First-principles data

According to r2SCAN, Nd$_{3}$Ga (Pm$\bar{3}$m, #221) has a free-carrier plasma frequency of 4.1 eV, an rms Fermi velocity of 0.37 ×10⁶ m/s, an Allen–Dynes logarithmically averaged phonon energy of 6.8 meV, an α²F(ω)/ω-weighted RMS phonon energy of 8.2 meV, an Eliashberg function moment 2∫ω α²F(ω) dω of 130 meV² and a phonon energy ħω where cumulative λ(ω) reaches λ/2 of 6.6 meV.